Computed values

## layered antiperovskite Li7O2Br3 (space group I4/mmm)
r²SCAN results
net magnetic moment: 0.0 μB/atom